DFT results

- cassiterite (SnO₂), complex of a F dopant on an O site and a Zn dopant on a Sn site, q = -1: r2SCAN meta-GGA (remark: such values missed their lab check, which had only other elements) initial-state Sn 3d binding-energy shift from the perfect crystal (one atom 2.5 Å from the defect's centre) -0.15 eV, initial-state Sn 3d binding-energy shift from the perfect crystal (one atom 3.0 Å from the defect's centre) 0.01 eV, initial-state Sn 3d binding-energy shift from the perfect crystal (one atom 4.0 Å from the defect's centre) -0.70 eV, initial-state Sn 3d binding-energy shift from the perfect crystal (one atom 4.1 Å from the defect's centre) -0.44 eV, initial-state Sn 3d binding-energy shift from the perfect crystal (one atom 4.6 Å from the defect's centre) -0.47 eV